DFT results

We ran vdW-DF-C09 on the (100) In3MgBa surface (space group I-4m2, #119) (4.8 Å thin film) (remark: doubtful: it includes the strain energy of another functional's geometry) and found that its γ_surf is 0.88 J m⁻².
When the (010) Sn3AgNi3 surface (space group Cm, #8) (10.2 Å thin film) is calculated with HISS (remark: doubtful: it includes the strain energy of another functional's geometry), the γ_surf is 1.14 J m⁻².
We ran r2SCAN+SOC on the (101) ordered IrIn0.2Ga0.8 surface (space group P4/mmm, #123) (11.8 Å thin film) (remark: doubtful: it includes the strain energy of another functional's geometry) and found that its γ_surf is 2.08 J m⁻².
When the (010) Pt2SrAs2 surface (space group P21/c, #14) (8.9 Å thin film) is calculated with PET-OMAD-S (machine-learned potential) (remark: doubtful: the cells may differ in a second way, such as a distortion that only some of them made, so their differences needn't come from the stated change), the γ_surf is 0.68 J m⁻².
We ran PBEsol on the (101) δ′-Ti2N surface (space group I41/amd, #141) (14.9 Å thin film) and found that its γ_surf is 2.68 J m⁻².
When the (100) CuAuLa2 surface (space group Pmn21, #31) (9.3 Å thin film) is calculated with r²SCAN, the γ_surf is 0.97 J m⁻².
When the (110) Zn2AuLa3 surface (space group P4/mmm, #123) (10.5 Å thin film) is calculated with HSE06 (remark: doubtful: it includes the strain energy of another functional's geometry), the γ_surf is 0.82 J m⁻².
When the (001) Mo2W2V7 surface (space group C2/m, #12) (5.7 Å thin film) is calculated with PBEsol, the γ_surf is 3.27 J m⁻².
When the (110) InCu2Mg surface (space group Fm-3m, #225) (4.4 Å thin film) is calculated with LDA (remark: doubtful: it includes the strain energy of another functional's geometry), the γ_surf is 1.13 J m⁻².
We ran r2SCAN+rVV10 on the (110) PdTi surface (space group P4/mmm, #123) (3.9 Å thin film) and found that its γ_surf is 2.20 J m⁻².
When the (100) Sn3Mn2O8 surface (space group C2/m, #12) (10.0 Å thin film) is calculated with PBEsol, the γ_surf is 0.39 J m⁻².
When the (10-10) Zn2IrY3Mg3 surface (space group P-62m, #189) (12.3 Å thin film) is calculated with r2SCAN+SOC (remark: doubtful: it includes the strain energy of another functional's geometry), the γ_surf is 1.14 J m⁻².